Simulation summary

At the DFT-r2SCAN level, InGa$_{4}$P$_{3}$Bi$_{2}$ (R3m, no. 160) (in the unit cell of InGa$_{4}$As$_{3}$Bi$_{2}$) shows a mean nearest-neighbour distance of 2.538 Å and a mean distance between the phosphorus site and the 4 closest atoms of 2.550 Å.
At the DFT-r2SCAN level, L12 Pt3In (Pm-3m) (+1.6% uniaxial strain along [110], other dimensions held) shows a mean nearest-neighbour distance of 2.842 Å, a min. Pt–1NN distance of 2.842 Å and a maximum first-shell bond length around platinum of 2.887 Å.
At the DFT-HSE06 level, K$_{2}$In$_{2}$S$_{3}$Te (C2, no. 5) ((010)-plane biaxial strain: +2%, cell clamped out of plane) shows a mean nearest-neighbour distance of 2.689 Å, a min. Te–1NN distance of 2.819 Å and a maximum first-shell bond length around tellurium of 2.819 Å.
At the DFT-r2SCAN level, Zr$_{3}$CoPd$_{2}$Ge$_{3}$ (Amm2, no. 38) (in the unit cell of Ti$_{3}$CoPd$_{2}$Ge$_{3}$) shows a mean nearest-neighbour distance of 2.477 Å and a mean first-shell distance ⟨R⟩ for the Zr site of 2.978 Å.
At the HSE06+D3 level, ScBi$_{3}$Sb$_{2}$Te$_{9}$ (P3m1, no. 156) (+1% axial strain along [11$\bar{2}$0] at fixed cross-section) shows a mean nearest-neighbour distance of 3.015 Å, a min. Te–1NN distance of 2.870 Å and a maximum first-shell bond length around tellurium of 3.292 Å.
According to r2SCAN+D3(BJ), AuF$_{3}$ (C2/m, no. 12) (in the unit cell of CuF$_{3}$) has a mean nearest-neighbour distance of 1.969 Å and a mean distance between the gold site and the 6 closest atoms of 2.133 Å.
According to DFT-PBEsol, In$_{3}$GaP$_{2}$Sb$_{2}$ (Pm, no. 6) (in the unit cell of In$_{3}$GaAs$_{2}$Sb$_{2}$) has a mean nearest-neighbour distance of 2.620 Å and a mean distance between the phosphorus site and the 4 closest atoms of 2.615 Å.
At the DFT-r2SCAN level, In$_{7}$AlAs$_{2}$Sb$_{6}$ (Pm, no. 6) (in the unit cell of Ga$_{7}$AlAs$_{2}$Sb$_{6}$) shows a mean nearest-neighbour distance of 2.584 Å and a mean distance between the indium site and the 4 closest atoms of 2.667 Å.
According to DFT-HSE06, La2CdPtO6 (R-3) (+2.4% uniaxial strain along [1-100], other dimensions held) has a mean nearest-neighbour distance of 2.119 Å, a min. La–1NN distance of 2.372 Å and a maximum first-shell bond length around lanthanum of 2.636 Å.
According to DFT-r2SCAN, RuCo$_{2}$Ni$_{2}$Si$_{10}$ (R3m, no. 160) ((0001)-plane biaxial strain: -3.6%, cell clamped out of plane) has a mean nearest-neighbour distance of 2.246 Å, a min. Ni–1NN distance of 2.237 Å and a maximum first-shell bond length around nickel of 2.358 Å.
According to DFT-PBEsol, half-Heusler VCoSb (noncollinear tetrahedral spin configuration) has a mean nearest-neighbour distance of 2.488 Å.
According to DFT-r2SCAN, Hf$_{3}$Ga$_{3}$Al$_{2}$ (Pmmm, no. 47) (in the unit cell of Ti$_{3}$Ga$_{3}$Al$_{2}$) has a mean nearest-neighbour distance of 2.717 Å and a mean distance between the hafnium site and the 12 closest atoms of 2.818 Å.
According to r2SCAN+D3(BJ), ZrTe$_{5}$ (Cmcm, no. 63) (shear strain of +1.5% between the [001] and [010] directions) has a mean nearest-neighbour distance of 2.885 Å, a min. Zr–1NN distance of 2.962 Å and a maximum first-shell bond length around zirconium of 2.998 Å.
At the DFT-r2SCAN level, WCrPd4 (P4/mmm) (on the lattice of WMoPd4) shows a mean nearest-neighbour distance of 2.695 Å and a mean distance between the chromium site and the 12 closest atoms of 2.676 Å.
According to DFT-HSE06, HfTiNi$_{2}$Si$_{2}$ (R3m, no. 160) ((0001)-plane biaxial strain: -1.5%, cell clamped out of plane) has a mean nearest-neighbour distance of 2.370 Å, a min. Ti–1NN distance of 2.355 Å and a maximum first-shell bond length around titanium of 2.393 Å.
According to DFT-r2SCAN, In$_{3}$Al$_{5}$As$_{3}$Sb$_{5}$ (R3m, no. 160) (in the unit cell of Ga$_{3}$Al$_{5}$As$_{3}$Sb$_{5}$) has a mean nearest-neighbour distance of 2.544 Å and a mean distance between the indium site and the 4 closest atoms of 2.661 Å.